| crystal | symmetry | case | theory | remark | result | measured |
|---|---|---|---|---|---|---|
| hcp Ir | - | - | DFT (PBE) | - | near-Fermi-level density of states (DOS, window half-width ≈ 0.2 eV) 1.230 states/eV per atom; VRH shear modulus G 144.7 GPa; Young's modulus E in the Hill approximation 381.0 GPa; total energy with respect to the face-centered cubic phase 78.31 meV per atom; Poisson's ratio ν_H in the Hill approximation 0.317; longitudinal sound velocity v_l (polycrystalline) 4.968 km s⁻¹ | Ir (Fm-3m): longitudinal speed of sound = 5.38 km/s (298 K); Ir (fcc, Fm-3m): shear modulus = 210 GPa (298 K, annealed), Young's modulus = 524 GPa, Poisson's ratio = 0.26 (293 K) |
| IrLaSi3 | I4mm | (001) in-plane biaxial strain of -1% | r2SCAN meta-GGA | without LO-TO splitting | highest Γ-point phonon frequency 382 cm⁻¹ | - |